| formula | space group | case | functional | remark | result |
|---|---|---|---|---|---|
| Mo₂HgTe₄ | R3̄m, No. 166 | - | HSE06+D3 | - | formation energy -0.3 eV/atom |
| Y₂BaO₂ | I4/mmm, No. 139 | (107) slab | r2SCAN+rVV10 | - | surface energy 0.8 J/m2 |
| ThPd₇Ca₈F₄₈ | R3̄, No. 148 | - | r2SCAN | - | net magnetic moment 0.0 μB/atom |
| Tl₂TiHf | I4/mmm, No. 139 | - | r2SCAN | - | bulk modulus 95 GPa |
| Zn₂BaSb₂ | Pnma, No. 62 | - | r2SCAN+rVV10 | - | density 6.21 g/cm³; energy above competing phases -58 meV/atom; cohesive energy 2.90 eV/atom |
| CuBe2P2N5 | C2221 | (130) surface | r2SCAN | may be polar | surface energy 1.8 J/m2 |
| VHfO₄ | C2/m, No. 12 | - | HSE06 | - | calculated least direct gap 2.66 eV |
| Al₃H₄F₅ | C2/c, No. 15 | - | r2SCAN | - | bulk modulus 41 GPa |
| GaLi₃C₃ | P3̄m1, No. 164 | - | r2SCAN+rVV10 | - | net magnetic moment 0.1 μB/atom |
| TaPa | P4/nmm, No. 129 | - | r2SCAN | - | volume 21 Å³/atom |
| Ca4SiTe2 | Pnma | - | HSE06 | - | calculated least direct gap 0.77 eV; calculated band gap with spin-orbit coupling 0.70 eV |
| InCuIrY | F4̄3m, No. 216 | (210) slab | r2SCAN | - | work function 3.8 eV |
| MoW₂O₉ | P1̄, No. 2 | - | r2SCAN+U | - | net magnetic moment 0.0 μB/atom |
| Al₉Co₃Sc₂ | C2/c, No. 15 | (311̄) slab, no spin | r2SCAN | - | work function 3.5 eV |
| Au₂MgSc | Fm3̄m, No. 225 | - | r2SCAN | - | calculated band gap 0.0 eV |
| Cu₂Ge₃O₈ | C2/m, No. 12 | - | r2SCAN+U+rVV10 | - | bulk modulus 172 GPa |
| GaErS₃ | Ama2, No. 40 | (010) slab | r2SCAN+rVV10 | - | surface energy 0.1 J/m2 |
| AuPt₇Mg₂ | P4/mmm, No. 123 | - | r2SCAN | - | shear modulus 64 GPa; Young's modulus 175 GPa |
| GeSi₇ | P4̄3m, No. 215 | - | r2SCAN+rVV10 | - | density 2.75 g/cm³; energy above competing phases 4 meV/atom; cohesive energy 4.72 eV/atom |
| Ba2LaReO6 | P-1 | - | r2SCAN | the magnetic order is undecided | largest atomic moment 0.85 μB; magnetisation 0.00 T; size of the spin polarisation at Fermi level 0.00 % |
| Au₃AgPt₂ | Cmcm, No. 63 | (010) slab | r2SCAN+rVV10 | - | surface energy 1.5 J/m2 |
| Ni17Cd6Sn3 | P-3 | - | r2SCAN | the magnetic order is undecided | largest atomic moment 0.72 μB; magnetisation 0.00 T; size of the spin polarisation at Fermi level 0.00 %; lead of parallel spins over the best other order -3 meV per magnetic atom |
| Pt2NiGa | Fmmm | - | r2SCAN | - | bulk modulus 211 GPa |
| TaBiLi₂O₆ | R3̄, No. 148 | - | r2SCAN+rVV10 | - | formation energy -2.1 eV/atom |